{"compound": "AlSc3", "space_group": "P63/mmc, No. 194", "system": "yttrium-for-scandium substitution (Y_{Sc}), doped with 5.56% yttrium", "method": "DFT (PBEsol)", "N(E) within ~0.4 eV of E_F [states/eV per atom]": 1.303}
{"compound": "Ti2HfCN2", "space_group": "P3m1", "method": "DFT (PBE)", "N(E) within ~0.4 eV of E_F [states/eV per atom]": 0.360}
{"compound": "NbSiC2", "space_group": "P3m1, No. 156", "system": "arsenic-for-carbon substitution (As_{C}) (next to 4 Si), substitution level 1/16", "method": "DFT (PBE)", "N(E) within ~0.4 eV of E_F [states/eV per atom]": 0.311}
{"compound": "zirconium ditelluride", "space_group": "P-3m1, No. 164", "system": "neutral tellurium vacancy (V_{Te}), (0001)-oriented, in-plane biaxial strain of +1%, supercell size 27 atoms", "method": "PBE+D3(BJ)", "N(E) within ~0.4 eV of E_F [states/eV per atom]": 0.425}
{"compound": "silver", "method": "SCC-DFTB (tight binding)", "N(E) within ~0.4 eV of E_F [states/eV per atom]": 0.377}
{"compound": "Ti3NbSi4", "space_group": "Pmmm, No. 47", "method": "AM05", "N(E) within ~0.4 eV of E_F [states/eV per atom]": 0.624}
{"compound": "MoNbS3Se", "space_group": "P3m1, No. 156", "method": "PBE+D3(BJ)", "N(E) within ~0.4 eV of E_F [states/eV per atom]": 0.363}
{"compound": "GePbSi2C3Sn", "space_group": "Cm, No. 8", "method": "DFT-LDA", "N(E) within ~0.4 eV of E_F [states/eV per atom]": 0.106}
{"compound": "SnPtSSe3", "space_group": "P3m1", "method": "DFT-LDA", "N(E) within ~0.4 eV of E_F [states/eV per atom]": 0.191}
{"compound": "Co6NbTa", "space_group": "Fm-3m, No. 225", "system": "molybdenum-for-tantalum substitution (Mo_{Ta}), substitution level 1/4", "method": "DFT (PBEsol)", "N(E) within ~0.4 eV of E_F [states/eV per atom]": 1.035}
{"compound": "pyrite-type platinum dibismuthide", "system": "zinc-for-platinum substitution (Zn_{Pt}), doped with 12.5% zinc", "method": "DFT (PBE)", "N(E) within ~0.4 eV of E_F [states/eV per atom]": 0.452}
{"compound": "SnNbS4", "space_group": "P2/m, No. 10", "system": "neutral sulfur self-interstitial (S_{i}), periodic cell with 24 atoms", "method": "r²SCAN+D3(BJ)-ATM", "N(E) within ~0.4 eV of E_F [states/eV per atom]": 0.302}